Formula	Space group	Case	Method	Remark	Result
initially clean Ge(100)-p(2×2) with buckled dimers after adsorption of 3.1 HCl molecules per nm²	-	1.28 nm² cell	HSE06//r2SCAN+rVV10	r2SCAN+rVV10 missed its lab check on level shifts	HOMO level of the slab relative to vacuum -6.16 eV; LUMO level of the slab relative to vacuum -4.38 eV
beta-Si3N4	P63/m	C on Si's site next to a vacancy of N, charge 0, spin 1/2, on the N site with 3 Si at a mean 1.73 Å, about Cs symmetry, nucleus: Si with 4 N at 1.72 to 1.78 Å, 2.83 Å from the atom with the most spin, mean of 2 alike	DD-PBE0 on HSE06 geometries	the isotropic part lacks core polarization	A_iso(²⁹Si) -21.9 MHz; anisotropic ²⁹Si hyperfine constant b (A∥ = a + 2b) -1.65 MHz
the gas-phase ligand exchange MoO2I2 + AlH(CH3)2 → MoH(O)2I + Al(CH3)2I	-	-	ωB97X-D3(BJ)	-	Mo-H distance (new bond, first product) 1.70 angstrom; Mo–H Mayer bond order in the first product (new bond) 0.93; Hirshfeld partial charge on the Mo atom of the first product 0.79 e; r_Al–I (new bond in product 2) 2.47 angstrom; Al-I Mayer BO (bond formed, product 2) 1.13; q(Al) (Hirshfeld, second product) 0.53 e
4H-SiC (P63mc) with B on 2.08% of the C sites (1.0×10²¹ cm⁻³)	-	periodic array of neutral dopants, site beside 4 Si (quasi-cubic), at the undoped r2SCAN lattice, site symmetry 3m	r²SCAN	not checked against measurements; another form is close in energy, and other methods may prefer it	SOC correction to E_V − E_F in a rigid-band model of the pristine host at equal hole density 0.004 eV
amorphous In-Ga oxide (In:Ga = 3:1)	-	O atom (neighbours Ga at 1.81 Å (which has 4 O), Ga at 1.99 Å (5 O), In at 2.10 Å (6 O)), defect-free, quenched sample 2, 1 eV broadening, energy scale calibrated to ZnO's measured peak	LAK with a full core hole on r2SCAN geometries	such values missed their lab check; a learned potential made the glass	rising-edge energy at 0.25 Mb in the O K-edge absorption spectrum 532.09 eV; O K-edge XAS centroid (528–548 eV) 538.49 eV; oxygen K-edge absorption peak energy (1st of 3 peaks) 534.8 eV; energy position of oxygen K-edge XANES peak 2 of 3 538.0 eV; energy of the 3rd of 3 absorption maxima at the oxygen K edge 540.0 eV
isolated neutral Mg–Pd diatomic system	-	lowest electronic state found, relative to the separate atoms	scalar-relativistic r2SCAN	not checked against measurements	pair potential V(r) at r = 0.5 Å 1062.8 eV; pair potential V(r) at r = 0.6 Å 602.7 eV; pair potential V(r) at r = 0.7 Å 362.2 eV; pair potential V(r) at r = 0.8 Å 227.1 eV; pair potential V(r) at r = 0.9 Å 145.4 eV; pair potential V(r) at r = 1 Å 92.96 eV
cubic boron nitride (BN)	#216	F_N defect, charge +1, 1 unpaired electron	HSE06	from a small supercell, whose images affect the defect strongly; rough, as its distortion may be an artifact of one k-point	minimum fluorine–boron separation r_min 1.65 angstrom; F–B distance to the 2nd nearest B atom 1.68 angstrom; separation between fluorine and its 3rd closest neighbouring boron atom 1.94 angstrom; interatomic distance r(F–B) to the 4th closest B atom 1.96 angstrom
antipolar orthorhombic (Pbca) ZrO2 doped with 6.25 cat.% Al, charge-compensated by oxygen vacancies on 1.56% of the O sites	-	clamped to the polar phase's (001) plane at -3% biaxial strain, in its own lowest orientation, one quasi-random Zr30Al2O63 cell	PBEsol	not checked against measurements	pseudocubic short-axis length 4.882 angstrom; middle pseudocubic lattice parameter 5.083 angstrom; largest of the three pseudocubic cell lengths 5.267 angstrom
dissociation of H from adsorbed AlH2(N(CH3)3), leaving AlH(N(CH3)3)* with H* also adsorbed, at Co(0001)	-	-	r2SCAN+rVV10//rev-vdW-DF2	the same calculation in rev-vdW-DF2 missed its lab check	E_TS − E_IS, with the adsorbed reactant as initial state 0.08 eV
gaseous Si(OEt)	-	name: ethoxosilicon	ωB97M-V without VV10//ωB97X-D3(BJ)	-	net dipole moment 1.70 D
F in place of one Al atom in the top plane of the Al-terminated γ-TiAl(110) surface	-	indices of the four-atom cell, F relaxes off the site	rev-vdW-DF2	this method missed its lab check on pure metals	E_sub (F from HF(g) − ½H2(g), Al to Al(s)) -0.46 eV; segregation energy ΔE_seg referenced to a like site 5.5 Å beneath the surface (negative values favour this site) -2.03 eV
AlHI2* → AlI2* + H* on the Al-terminated Al3Ti(110) surface	-	-	harmonic transition-state theory on RPBE//rev-vdW-DF2	-	decadic logarithm of the forward rate coefficient in s⁻¹ at 200 °C 9.7; decadic logarithm of the forward rate coefficient in s⁻¹ at 300 °C 10.4; decadic logarithm of the forward rate coefficient in s⁻¹ at 400 °C 10.8; log10 of the reverse rate constant in s⁻¹ at 300 °C, per site at unit coverages 10.7; log₁₀ of the surface reaction probability per collision from the gas phase at 300 °C 0.0